Computed values

At the r2SCAN+rVV10 level, Na2SmTbSe4 (P2/m) shows an E_f of -2.0 eV/atom.
According to DFT (r2SCAN), ZnIn2Ga2 (P4/mbm) has a Zn-3d N(E_F) per eV per Zn atom of 0.013, an In-5s N(E_F) per eV per In atom of 0.16, an In-5p N(E_F) per eV per In atom of 0.31, a Ga-4s N(E_F) per eV per Ga atom of 0.11 and a Ga-4p N(E_F) per eV per Ga atom of 0.34.
According to r2SCAN+rVV10, AgInI2 (C2/m) has an n-type DOS effective mass of 0.49 mₑ, an effective density of states for electrons at T = 300 K of 8.5e+18 cm⁻³, a ΔE to next CB of 0.09 eV, a hole mass of 0.51 mₑ, a m_h* (DOS) of 0.50 mₑ and a VB effective density of states at 300 K of 8.9e+18 cm⁻³.
According to DFT (r2SCAN), BaCa2Al2Ge2 (Immm) has a reflectance at 450 nm of 42 %, a reflectance at 550 nm of 41 %, a reflectance at 633 nm of 39 % and a reflectance at 650 nm of 39 %.
At the r2SCAN shifted to the HSE06 gap level, AgH2As3O9 (P-1) shows a long-wavelength index of refraction of 1.79, a high-frequency dielectric constant of 3.20, a real refractive index (589 nm) of 1.82, a birefringence in the long-wavelength limit of 0.041, a birefringence at 589 nm of 0.054 and an Abbe number (ν_d) of 28.
At the DFT (r2SCAN) level, Pb2TmSbO6 (R-3) shows an average Bader charge of Pb of 1.39 e, an average Bader charge of Tm of 2.22 e, an average Bader charge of Sb of 3.07 e and an average Bader charge of O of -1.35 e.
At the r2SCAN+rVV10 level, SnIrS3 (P21/m) shows a ρλ along the worst axis of 86.4 ×10⁻¹⁶ Ω m².
According to DFT (r2SCAN), Y2In9Sn (P4/mmm) has a spectral width of the hyperbolic regime of 0.00 eV and a mean interband ε″ (800–2500 nm) of 79.